With r²SCAN+rVV10, we obtain for the Wulff shape of polar orthorhombic (Pca21) ZrO2 (polar axis c, bare, built from the faces (001), (010), (011), (100), (101), (110), (111)) (remark: not checked against measurements) an area share of the (111) faces of 85 %, an area share of the (100) faces of 7 %, an area share of the (010) faces of 4 %, an area share of the (001) faces of 2 %, an area share of the (110) faces of 0.0 % and an area share of the (011) faces of 2 %.